Simulation summary

| crystal | symmetry | case | functional | remark | result |
|---|---|---|---|---|---|
| gaseous NiCl2(NCMe) | - | name: (acetonitrile)dichloronickel | binary-encounter-Bethe (BEB) theory on Hartree-Fock orbitals with an ωB97M-V threshold | not checked against measurements; Hartree-Fock's electronic state may differ from DFT's | rate coefficient for ionization by electron impact (Maxwell–Boltzmann distribution, k_BT_e = 2 eV) 3.1e-16 m³/s; rate coefficient for ionization by electron impact (Maxwell–Boltzmann distribution, k_BT_e = 3 eV) 2.8e-15 m³/s; rate coefficient for ionization by electron impact (Maxwell–Boltzmann distribution, k_BT_e = 5 eV) 1.9e-14 m³/s; rate coefficient for ionization by electron impact (Maxwell–Boltzmann distribution, k_BT_e = 10 eV) 9.9e-14 m³/s |
| amorphous SiO2 with one OH group to six Si (modelled as Si36O75H6) | - | one H2 molecule | PBE0-D3(BJ) on r2SCAN+rVV10 geometries | not checked against measurements; the glass is a bond-switching model | dissolution energy at the most favourable site (referenced to the free gas, negative for binding, 5-cell median) -0.15 eV |
| dissociation of gaseous IrI(CO)₂⁺ into Ir(CO)₂ and I⁺ | - | - | ωB97M-V//ωB97X-D3(BJ) | not checked against measurements; includes a large, rough spin-orbit shift | ΔE$_{diss}$(0 K) 4.01 eV |
| Y,Nb-codoped polar orthorhombic HfO$_2$ (Pca2₁) with 12.5% Y and 12.5% Nb on the cation sites | - | mechanically free, single SQS configuration Hf$_{24}$Y$_4$Nb$_4$O$_{64}$, uniform polarization flip, spacer layers turn polar and polar layers turn into spacers | PBEsol | not checked against measurements | energy of the polarization-reversed state with respect to the starting state, for a fixed dopant arrangement -5.2 meV per formula unit; spontaneous polarisation along c, taken as half the switched charge 53.2 μC/cm² |
| SiBrCl$_3$* → SiBrCl$_2$* + Cl* on the Si-terminated Mo$_5$Si$_3$(110) surface | - | - | harmonic transition-state theory on RPBE//rev-vdW-DF2 | - | log10 of the site-normalized backward rate constant in s⁻¹ at unit coverages, 300 °C -2.2; log10 of the fraction of gas-phase collisions with the surface that lead to reaction at 300 °C -13.8 |
| reaction Rh(acac)3* + H* → Rh(acac)2* + Hacac* on Rh(111) | - | Hacac: acetylacetone (enol), acac: acetylacetonate | r2SCAN+rVV10//rev-vdW-DF2 | the same calculation in rev-vdW-DF2 missed its lab check; the energy of spin polarization is rev-vdW-DF2's; only an estimate, as no saddle converged; the slab's lower magnetic state isn't used | activation energy E$_a$ (reference: reactants adsorbed separately) 1.55 eV |
| aniline adsorbed on α-cristobalite SiO2(101) with 4.9 single silanols per nm² | - | intact molecule, surface coverage 0.61 nm^-2 | r2SCAN+rVV10 | this method missed its lab check | E$_{ad}$ (negative values indicate attraction to the surface) -0.85 eV |
| palladium mercury arsenide Pd$_5$HgAs | P4/mmm | relaxed using the r2SCAN functional | PBEsol | - | v$_F$ (Fermi-surface average) 6.69 ×10⁵ m/s |
| gaseous HfCl4(NMe3) | - | name: tetrachloro(trimethylamine)hafnium | ωB97M-V without VV10//ωB97X-D3(BJ) | not checked against measurements | mean electronic polarisability at zero frequency 20.8 Å3 |
| amorphous In-Ga oxide (In:Ga = 1:1) | - | In atom (neighbours O at 2.05, 2.14, 2.16, 2.19, 2.22 and 2.24 Å; nearest metal Ga at 2.91 Å; 3.42 Å from the defect) at an O vacancy (charge +2; the missing O was bonded to 1 In and 2 Ga; nearest metals Ga at 1.8 Å, In at 2.3 Å, Ga at 2.7 Å, Ga at 2.8 Å and In at 3.2 Å) | r2SCAN | not checked against measurements; a learned potential made the glass; includes a lasting rearrangement of the glass; without the cell's charged background, about 0.2 eV higher per unit of positive charge; with the core hole its sign may differ | initial-state In 1s binding energy relative to the average for indium in the defect-free film -0.68 eV; change in the atom's initial-state In 1s binding energy on introducing the defect -0.44 eV |
| the aqueous half-reaction [Co(C3H2O4)(H2O)4]⁺ + e⁻ ⇌ [Co(C3H2O4)(H2O)4] | - | ligand, in any protonation state: malonate | LC-ωPBE-D3(BJ)/SMD//B3LYP-D4 with no outer waters and a literature proton hydration energy | the same calculation in ωB97M-V/SMD missed its lab check; the method's mean absolute error on like measurements is 0.44 V | standard potential E° vs. SHE 1.68 V |
| Ru(C$_6$H$_6$)(CHD)-based thermal ALD of Ru on a Ru(0001) substrate with O$_2$ as the counter-reactant | - | doses: 10 Pa for 2 s then 100 Pa for 10 s, with 5 s purges, chd: 1,3-cyclohexadiene | a mean-field microkinetic model on optB88-vdW//rev-vdW-DF2 (worse than guessing on published processes) | this model missed its lab check; depends on steps whose barriers are unknown; the model has no sink for the precursor's carbon, so any that stays limits growth; no sign that the precursor is stable | upper edge of the ALD window within the scanned range of 50 to 400 °C 400 °C |
| the reaction CH3CH(CH3)N* → CH3C(CH3)N* + H* on Al-terminated θ-CuAl2(001) | - | - | rev-vdW-DF2 | - | length of the breaking C-H bond in the transition state 1.85 Å; magnitude of the TS imaginary frequency with the slab atoms held fixed 359 cm^-1; Bader charge on the adsorbate in the transition state (net) -1.70 e; ZPE correction to the forward barrier -0.17 eV |
| one Ru atom on defect-free freestanding single-layer GaSe | - | - | RPBE on r2SCAN+rVV10 geometries | the same calculation in r2SCAN+rVV10 missed its lab check | binding energy at the global-minimum site with respect to the free atom, positive if bound 4.36 eV; E$_{TS}$ − E$_{free}$ atom for penetration through the sheet -0.93 eV |
| amorphous mixed oxide of indium, gallium and zinc in the atomic proportions 1:4:1 | - | O atom (bonded to 2 In and 1 Ga; 2.66 Å from the defect) at an O vacancy (charge +2; the missing O was bonded to 1 In and 2 Ga; nearest metals In at 2.2 Å, Ga at 2.7 Å, Ga at 2.8 Å, In at 3.3 Å and Ga at 3.5 Å) | HSE06 on r2SCAN geometries | such values missed their lab check; a learned potential made the glass | ¹⁷O C_Q 4.60 MHz |
| m-HfO$_2$ | - | Ti substituting for Hf neighboring a vacancy on the O sublattice, charge -1, spin 1/2, on the O site with 3 Hf at a mean 2.08 Å, about C1 symmetry, nucleus: Ti with 6 O at 2.04 to 2.41 Å, part of the defect and with the most spin | HSE06 | not checked against measurements | quadrupole coupling constant eQV_zz/h for titanium-47 -29.3 MHz; nuclear quadrupole coupling asymmetry η 0.77 |